Task: estimate the DFT (PBEsol) result for smithsonite (zinc carbonate) (-3.6% [0001] uniaxial strain).
Answer: lattice constant a 4.703 Å, cell length c 14.35 Å, density 4.546 g/cm³, mean nearest-neighbour distance 1.453 Å, minimum first-shell distance around C 1.293 Å and longest C bond length in the first coordination shell 1.293 Å
Measurements on unstrained ZnCO3 (calcite type (smithsonite), R-3c) find a = 4.653, c = 15.025 Å (299 K, X-ray diffraction). Measurements on unstrained ZnCO3 (trigonal, R-3c) find a density of 4.44 g/cm³ (298 K).

Task: estimate the optB88-vdW result for ordered ScTe<sub>0.5</sub>Se<sub>0.5</sub> (R-3m) (constrained to the Bi<sub>2</sub>TeSe lattice) (remark: doubtful).
Answer: average Fermi velocity 1.977 10⁵ m/s

Task: estimate the rev-vdW-DF2 result for B1 niobium carbide.
Answer: electronic DOS in a window of about ±0.2 eV centered on the Fermi energy 0.370 states/eV per atom and average Fermi velocity 8.017 10⁵ m/s

Task: estimate the AM05 result for HfSnO<sub>4</sub> (P-4m2).
Answer: cell volume per atom 11 Å³ per atom

Task: estimate the DFT (LDA) result for CsBiRe<sub>2</sub>O<sub>8</sub> (P-3m1) ((0001) plane strained biaxially by +1.5%).
Answer: electronic DOS in a window of about ±0.4 eV centered on the Fermi energy 0.467 states/eV per atom

Q: What does DFT (r2SCAN) give for AgPb (Pm-3m)?
A: The second-order elastic constant C<sub>44</sub> is 11.00 GPa and the Hill-averaged Poisson ratio is 0.451.

Q: What does PBE+D3(BJ) give for MoTaSTe3 (P3m1) (on the lattice of MoVSTe3)?
A: The mean nearest-neighbour distance is 2.630 Å and the mean bond length between the Ta site and its 3 nearest neighbours is 2.457 Å.

Q: What does DFT (PBE) give for ordered Sc<sub>0.5</sub>Al<sub>0.5</sub>N (P3m1)?
A: The theoretical minimum direct band gap is 2.963 eV.

Q: What does MACE-MPA-0 (machine-learned potential) give for trigonal HfZrSnO6 (No. 156)?
A: The lowest optical phonon frequency at Γ (imaginary shown as negative) is 96.10 cm^-1.

Task: estimate the AM05 result for ordered Ga<sub>0.5</sub>Al<sub>0.5</sub>As<sub>0.5</sub>Sb<sub>0.5</sub> (P3m1).
Answer: bulk modulus K 60 GPa

Q: What does DFT (r2SCAN) give for CuAl<sub>3</sub> (P4/mmm)?
A: The lowest optical phonon frequency at Γ (imaginary shown as negative) is 113.3 cm^-1.

Q: What does HSEsol give for aluminum tantalate (I4<sub>1</sub>md)?
A: The theoretical energy gap is 4.1 eV.

Q: What does DFT (LDA) give for Ni9GaAl2 (P4/mmm) (+3% uniaxial strain along [100])?
A: The cell volume per atom is 11 Å³ per atom.

Task: estimate the DFT (PBEsol) result for Na<sub>2</sub>Zn<sub>2</sub>CSe (P4mm) (remark: without LO-TO splitting).
Answer: highest phonon wavenumber at q = 0 (without LO–TO splitting) 485 cm^-1

Task: estimate the DFT (PBEsol) result for CdVO<sub>3</sub> (Cmcm).
Answer: largest single-site spin moment (m<sub>max</sub>) 0.965 Bohr magnetons

Task: estimate the PET-OMAD-S (machine-learned potential) result for PbZnTe<sub>2</sub> (R3m) (remark: without LO-TO splitting).
Answer: highest phonon wavenumber at q = 0 (without LO–TO splitting) 180 cm^-1

Q: What does DFT (PBEsol) give for hafnium oxide (P4<sub>2</sub>/nmc) (-1.5% [001] uniaxial strain)?
A: The theoretical minimum direct band gap is 4.523 eV.
As measured, unstrained HfO2 (phase not stated) has a smallest direct gap of 5.9 eV.

Task: estimate the vdW-DF-C09 result for ordered Ge<sub>0.25</sub>Si<sub>0.75</sub>O<sub>2</sub> (C2/m).
Answer: conduction-band effective mass 0.45 m_0

Q: What does DFT (PBEsol) give for B2 cesium chloride (0.5 GPa)?
A: The ε<sub>s</sub> is 8.
When CsCl (Pm-3m) at ambient pressure is measured, the static permittivity is 7.2 (infrared reflectivity oscillator fit).

Q: What does PBE+D3(BJ) give for ordered Mo<sub>0.75</sub>W<sub>0.25</sub>S<sub>2</sub> (Imm2) ((010) plane strained biaxially by +1%)?
A: The lattice constant a is 3.181 Å, the lattice parameter b is 24.09 Å, the cell length c is 5.510 Å, the density is 5.727 g/cm³, the mean nearest-neighbour distance is 2.407 Å and the minimum first-shell distance around Mo is 2.406 Å.

Q: What does DFT (PBE) give for ordered BaHf<sub>0.5</sub>Ti<sub>0.5</sub>Te<sub>3</sub> (P-3m1) (3 GPa)?
A: The lattice constant a is 7.555 Å, the cell length c is 6.315 Å, the density is 6.738 g/cm³, the mean nearest-neighbour distance is 2.975 Å and the mean bond length between the Ti site and its 8 nearest neighbours is 2.872 Å.

Q: What does DFT (r2SCAN) give for YSc2InN4 (Pmm2) (-1% biaxial strain in the (001) plane)?
A: The conduction-band effective mass is 0.31 m_0.

Task: estimate the DFT (PBEsol) result for Nb2C (P-3m1) (+1% biaxial strain in the (0001) plane, other dimensions held) (remark: without LO-TO splitting).
Answer: highest phonon wavenumber at q = 0 (without LO–TO splitting) 616 cm^-1

Task: estimate the DFT (PBEsol) result for HfNb2N3 (I4/mmm) (-2% uniaxial strain along [001]).
Answer: mean transverse normal strain 0.300 %

Q: What does DFT (PBEsol) give for a sheet of Sb2SeTe2?
A: The lattice constant a is 4.162 Å, the mean nearest-neighbour distance is 2.970 Å and the geometric thickness (center to center of the outermost atoms) is 7.019 Å.

Q: What does DFT (LDA) give for sodium ferrate(V) (Pmn2<sub>1</sub>)?
A: The lattice constant a is 8.816 Å, the lattice parameter b is 4.643 Å, the cell length c is 4.637 Å, the density is 3.304 g/cm³, the mean nearest-neighbour distance is 1.917 Å and the minimum first-shell distance around O is 1.687 Å.

Task: estimate the B3LYP result for ordered Hf<sub>0.75</sub>Zr<sub>0.25</sub>O<sub>2</sub> (P-42m).
Answer: theoretical energy gap 6.4 eV

Task: estimate the DFT (PBE) result for Hg<sub>6</sub>STe<sub>5</sub> (Cm) (remark: doubtful).
Answer: ΔH<sub>f</sub> -0.1 eV/atom

Task: estimate the GFN1-xTB (tight binding) result for wurtzite aluminum arsenide.
Answer: second-order elastic constant C<sub>44</sub> 22.05 GPa, Hill-averaged Poisson ratio 0.321, H<sub>V</sub> (empirical estimate) 4.141 GPa, aggregate compressional wave velocity V<sub>P</sub> 5.158 km s⁻¹, transverse sound velocity v<sub>t</sub> of the polycrystalline aggregate 2.651 km s⁻¹ and Debye temperature derived from elastic moduli 317.0 K
In experiments on AlAs (F-43m), the longitudinal speed of sound is 5.7 km/s (approximate, derived from GaAs/AlAs superlattice line frequencies with elastic model, along growth axis, Raman folded acoustic phonons). In experiments on AlAs (cubic, F-43m), the Debye temperature is 417 K (300 K). In experiments on AlAs (sphalerite, F-43m), the microindentation hardness is 5 GPa (50 g load). In experiments on AlAs (zincblende, F-43m), the Poisson's ratio is 0.3.

Q: What does PBE+U give for SbVNbO<sub>6</sub> (P-1)?
A: The largest single-site spin moment (m<sub>max</sub>) is 1.040 Bohr magnetons.

Task: estimate the HSE03 result for CsNC (Amm2) (on the lattice of CsNO).
Answer: theoretical energy gap 5.1 eV

Task: estimate the DFT (PBE) result for Li<sub>4</sub>AuF<sub>5</sub> (R-3m) (constrained to the Li<sub>4</sub>AgF<sub>5</sub> lattice).
Answer: conduction-band effective mass 2.10 m_0